Calculated properties

Task: estimate the r2SCAN+rVV10 result for monoclinic NiPd$_{3}$Te$_{8}$ (space group C2/m).
Answer: Ni 3d electron count per atom (filled states) 8.8, occupied Ni 3d band centre relative to E$_{F}$ -2.49 eV, Pd 4d electron count per atom (filled states) 9.1, occupied Pd 4d band centre relative to E$_{F}$ -3.85 eV, Te 5s electron count per atom (filled states) 1.9 and occupied Te 5s band centre relative to E$_{F}$ -11.73 eV

Task: estimate the r2SCAN+U result for monoclinic Ag$_{2}$CuP$_{4}$O$_{12}$ (space group C2/c).
Answer: Ag 4d electron count per atom (filled states) 9.9, normalized first moment of the occupied Ag 4d projected density of states about the VBM -1.14 eV, Cu 3d electron count per atom (filled states) 9.1, normalized first moment of the occupied Cu 3d projected density of states about the VBM -4.22 eV, P 3p electron count per atom (filled states) 1.0 and normalized first moment of the occupied P 3p projected density of states about the VBM -6.91 eV

Q: What does DFT-r2SCAN give for tetragonal TiRhAuZn (space group P4mm)?
A: The Zn 3d electron count per atom (filled states) is 10 and the occupied Zn 3d band centre relative to E$_{F}$ is -7.54 eV.

Q: What does r2SCAN+rVV10 give for trigonal KAgAl$_{2}$Br$_{8}$ (space group P$\bar{3}$)?
A: The K 3p electron count per atom (filled states) is 6.0, the normalized first moment of the occupied K 3p projected density of states about the VBM is -13.02 eV, the Ag 4d electron count per atom (filled states) is 9.9, the normalized first moment of the occupied Ag 4d projected density of states about the VBM is -1.82 eV, the Al 3p electron count per atom (filled states) is 1.6 and the Br 4p electron count per atom (filled states) is 5.4.

Task: estimate the r2SCAN+rVV10 result for monoclinic Ba$_{2}$P$_{2}$Se$_{6}$ (space group P2$_{1}$/c).
Answer: Ba 5p electron count per atom (filled states) 6.0, normalized first moment of the occupied Ba 5p projected density of states about the VBM -12.17 eV, P 3p electron count per atom (filled states) 3.0, Se 4p electron count per atom (filled states) 4.7 and normalized first moment of the occupied Se 4p projected density of states about the VBM -1.77 eV

Q: What does DFT-r2SCAN give for V6FeIn (space group Pm-3)?
A: The V 3d electron count per atom (filled states) is 4.0, the occupied V 3d band centre relative to E$_{F}$ is -1.63 eV, the Fe 3d electron count per atom (filled states) is 6.7, the occupied Fe 3d band centre relative to E$_{F}$ is -2.63 eV, the In 5s electron count per atom (filled states) is 1.2 and the occupied In 5s band centre relative to E$_{F}$ is -7.03 eV.

Task: estimate the DFT-r2SCAN result for monoclinic Ba$_{2}$Sc$_{3}$Sn$_{4}$ (space group P2$_{1}$/c).
Answer: Ba 5p electron count per atom (filled states) 6.0, occupied Ba 5p band centre relative to E$_{F}$ -13.68 eV, Sc 3d electron count per atom (filled states) 1.7, occupied Sc 3d band centre relative to E$_{F}$ -1.45 eV, Sn 5s electron count per atom (filled states) 1.5 and occupied Sn 5s band centre relative to E$_{F}$ -7.25 eV

Task: estimate the r2SCAN+rVV10 result for monoclinic Sb$_{2}$S$_{3}$ (space group P2$_{1}$/c).
Answer: Sb 5s electron count per atom (filled states) 1.8, normalized first moment of the occupied Sb 5s projected density of states about the VBM -8.09 eV, Sb 5p electron count per atom (filled states) 2.5, S 3p electron count per atom (filled states) 4.6 and normalized first moment of the occupied S 3p projected density of states about the VBM -2.34 eV

Q: What does DFT-r2SCAN give for CrFeRu2 (space group P4/mmm)?
A: The Cr 3d electron count per atom (filled states) is 4.9, the occupied Cr 3d band centre relative to E$_{F}$ is -2.23 eV, the Fe 3d electron count per atom (filled states) is 6.6, the occupied Fe 3d band centre relative to E$_{F}$ is -3.05 eV, the Ru 4d electron count per atom (filled states) is 7.3 and the occupied Ru 4d band centre relative to E$_{F}$ is -2.86 eV.

Task: estimate the DFT-r2SCAN result for BaPt5Ge3 (space group Cmcm).
Answer: Ba 5p electron count per atom (filled states) 6.0, occupied Ba 5p band centre relative to E$_{F}$ -13.48 eV, Pt 5d electron count per atom (filled states) 9.0, occupied Pt 5d band centre relative to E$_{F}$ -3.58 eV, Ge 4s electron count per atom (filled states) 1.5 and occupied Ge 4s band centre relative to E$_{F}$ -9.40 eV

Task: estimate the DFT-r2SCAN result for LaCuAlGe2 (space group I-4m2).
Answer: Al 3p electron count per atom (filled states) 2.0, occupied Al 3p band centre relative to E$_{F}$ -4.76 eV, Ge 4s electron count per atom (filled states) 1.3, occupied Ge 4s band centre relative to E$_{F}$ -8.93 eV, Ge 4p electron count per atom (filled states) 3.0 and occupied Ge 4p band centre relative to E$_{F}$ -3.38 eV

Task: estimate the r2SCAN+rVV10 result for monoclinic Na$_{2}$LaYTe$_{4}$ (space group P2/m).
Answer: La 5d electron count per atom (filled states) 1.9, La 4f electron count per atom (filled states) 0.2, normalized first moment of the occupied La 4f projected density of states about the VBM -0.90 eV, Y 4d electron count per atom (filled states) 1.8, Te 5s electron count per atom (filled states) 1.7 and normalized first moment of the occupied Te 5s projected density of states about the VBM -9.97 eV